First-principles data

Al2PAs in R-3m, Sb substituting for As, 5.56% Sb / DFT (r2SCAN) / lattice parameter a: 3.636 Å / c: 36.20 Å / average distance from the impurity site to the 6 nearest atoms: 2.787 Å / ΔV/V (per-atom volumes): 0.942 %
Bi3Sb3S2Te7 in P1 / PET-OMat-S+D3(BJ) (machine-learned potential) (remark: doubtful) / Voigt–Reuss–Hill shear modulus: 18.03 GPa / E_VRH: 46.53 GPa / Poisson's ratio (Hill): 0.290
YNbSe4 in I4_1/a / DFT-PBEsol / electron effective mass m*: 1.06 mₑ
ordered MoSe1.5Te0.5, I-on-Se substitution (I_Se) (site 2 of 3) in a sheet, substitution level 1/18 / MS-PBEl / calculated max. energy gap near EF: 1.234 eV / calculated HOMO-LUMO energy gap ΔEHL: 0.000 eV
CaYAgCu in F-43m, neutral Ca vacancy, 32-atom cell / DFT (LDA) / near-Fermi-level density of states (DOS, window half-width ≈ 0.4 eV): 0.753 states/eV per atom
TiO in P-62m, Rh substituting for Ti (3-fold site), 1 in 18 / GFN1-xTB (tight binding) / near-Fermi-level density of states (DOS, window half-width ≈ 0.4 eV): 1.309 states/eV per atom
HfTaC2 in R-3m / LAK / near-Fermi-level density of states (DOS, window half-width ≈ 0.4 eV): 0.247 states/eV per atom
Pd2NiSb6 in P-31m, (10-10) surface, 22.9 Å film / DFT (r2SCAN) / mean nearest-neighbour (NN) spacing: 2.607 Å / slab thickness between the outermost nuclei: 20.91 Å / shortest nearest-neighbor distance: 2.574 Å
V5Si3 (pentavanadium trisilicide) in I4/mcm, (101)-oriented surface, d_slab = 10.4 Å / DFT-PBEsol / near-Fermi-level density of states (DOS, window half-width ≈ 0.2 eV): 0.765 states/eV per atom
ordered Hf0.375Ti0.625N in R-3m, O-on-N substitution (O_N) (site 3 of 4), x_O = 12.5% / BEEF-vdW / near-Fermi-level density of states (DOS, window half-width ≈ 0.4 eV): 0.421 states/eV per atom
NbPt12Al3 in P4/mmm, In substituting for Al (site 2 of 2), 1 in 6 / v2-sregTM / near-Fermi-level density of states (DOS, window half-width ≈ 0.4 eV): 0.469 states/eV per atom
NaCd4P3 in R-3m, (11-20)-oriented surface, d_slab = 6.5 Å / PET-OMat-S (machine-learned potential) / E_surf: 0.50 J/m2
BaH2SiP4O14 in P-1, N-on-O substitution (N_O) (site 5 of 7), x_N = 3.57% / DFT (r2SCAN) / net magnetic moment of the simulation cell (spin only): 1 μB
Rb2AcLaS4 in P2/m, P substituting for S (next to 2 Ac, 1 La and 3 Rb), 1 in 16 / DFT (r2SCAN) (remark: doubtful) / largest atomic spin magnetic moment: 0.639 μB
La2Zn2AsSbO2 in P4mm / SevenNet-0 (machine-learned potential) / bulk elastic modulus: 59 GPa
TaIrZn2 in I-4m2 / vdW-DF-C09 (remark: doubtful: it includes the strain energy of another functional's geometry) / ΔHf: -0.34 eV atom⁻¹
lithium niobite (LiNbO2), Re-on-Nb substitution (Re_Nb), substitution level 1/8 / PBEsol+SOC (remark: doubtful) / net magnetic moment of the simulation cell (spin only): 0.209 μB / largest atomic spin magnetic moment: 0.040 μB
Cd2SnPbAs2Sb2 in C2 / DFT-PBEsol / ΔHf: 0.04 eV atom⁻¹
Ru2Pt3 in R-3m / v2-sregTM / near-Fermi-level density of states (DOS, window half-width ≈ 0.2 eV): 1.051 states/eV per atom
TaMo2ReSe8 in Pmm2, In substituting for Mo (site 2 of 2), 1 in 4 / rVV10 / near-Fermi-level density of states (DOS, window half-width ≈ 0.4 eV): 0.549 states/eV per atom / spin polarisation in the vicinity of the Fermi level: -2.67 % / net magnetic moment of the simulation cell (spin only): 0.567 μB / largest atomic spin magnetic moment: 0.246 μB
ScAgAs2, (101) slab, film thickness ~11 Å, plane indexed on the ordered lattice, Cd replacing the outermost Ag atoms / TASK (remark: doubtful) / near-Fermi-level density of states (DOS, window half-width ≈ 0.2 eV): 0.230 states/eV per atom
ordered Zr0.5Ti0.5Si0.5Ge0.5 in Pm, (010)-oriented surface, d_slab = 16.6 Å / DFT (LDA) / calculated Eg: 0.00 eV
Sr4O3F2 in C2/m, (110) surface, 10.2 Å film / hybrid DFT (HSE06) / calculated minimum direct band gap: 3.002 eV
TiMoPd6 in Pmm2, neutral Pd monovacancy (V_Pd) (site 4 of 4), calculated in a cell of 32 atoms / DFT-PBEsol / near-Fermi-level density of states (DOS, window half-width ≈ 0.4 eV): 0.700 states/eV per atom
AgP2VS6 in P2/c, sheet, 1 layer / rVV10 (remark: not the ground state) / largest atomic spin magnetic moment: 1.712 μB
PdNiCu2 in R-3m, (10-10)-oriented surface, d_slab = 6.7 Å / DFT-PBEsol / work function: 4.91 eV
RbBr4 in P1, I-on-Br substitution (I_Br) (site 1 of 8), substitution level 1/24 / hybrid DFT (HSE06) / energy of substitution: 0.24 eV
1T-TiSe2 in P-3m1, Cd substituting for Ti, 1 in 9 / r2SCAN+D3(BJ) / lattice parameter a: 3.574 Å / c: 5.971 Å / average distance from the impurity site to the 6 nearest atoms: 2.727 Å / ΔV/V (per-atom volumes): 1.009 %
SrH2S2 in P-3m1, two-dimensional crystal, 1-layer-thick film / HSEsol / calculated Eg: 4.89 eV
BaCuMnSe3 in Cmcm, (110)-oriented surface, d_slab = 11.4 Å / DFT (r2SCAN) / near-Fermi-level density of states (DOS, window half-width ≈ 0.2 eV): 0.347 states/eV per atom / spin polarisation in the vicinity of the Fermi level: 93.98 % / largest atomic spin magnetic moment: 4.336 μB
V4W3Cr in P4/mmm, (110)-oriented surface, d_slab = 6.4 Å / HISS (remark: doubtful: it includes the strain energy of another functional's geometry) / E_surf: 3.54 J/m2
CaF2-type nickel disilicide, Mg-on-Ni substitution (Mg_Ni), substitution level 1/16 / SOGGA11 / energy of substitution: 2.65 eV